Simulation summary

- bare Cu(111) surface relative to amorphous SiO2 with 4.1 OH nm⁻², initial uptake of methoxo(methyl)bis(methylcyclopentadienyl)hafnium after the inhibitor acetylacetone (enol) (100 Pa; a layer with a one-molecule gap in each cell wherever it stays), at 10 Pa precursor: transition-state theory on optB88-vdW//r2SCAN+rVV10 (no better than guessing on published processes) (remark: r2SCAN+rVV10 missed its lab check on sticking probabilities; first steps on ideal surfaces, not a film's selectivity; one patch of a glass that a learned potential made; the limits are for a further step that takes 1 s or no time; the reference surface relaxed to a lower form; the slab has a lower form; this approach missed its lab check on selectivity; uptake on Cu(111) is rough) lower bound on the orders of magnitude by which uptake is faster on Cu(111) than on SiO2 at 150 °C -10.3, lower bound on the orders of magnitude by which uptake is faster on Cu(111) than on SiO2 at 250 °C -9.7, lower bound on the orders of magnitude by which uptake is faster on Cu(111) than on SiO2 at 350 °C -9.2, upper end of the range of log10(rate on Cu(111) / rate on SiO2) for uptake at 150 °C -2.1, upper end of the range of log10(rate on Cu(111) / rate on SiO2) for uptake at 250 °C -3.1, upper end of the range of log10(rate on Cu(111) / rate on SiO2) for uptake at 350 °C -3.6